According to GGA-PBEsol, a lone V ad-atom on Pd(100) (remark: the adatom is metastable, as it's lower once it enters or rearranges the surface) has a distance to the nearest Pd atom (at its lowest site) of 2.25 Å, a height above the clean surface's outermost atom (at its lowest site) of 0.78 Å, a Bader charge (at its lowest site) of 1.07 e and a magnitude of its Hirshfeld spin moment (at its lowest site) of 0.00 μB.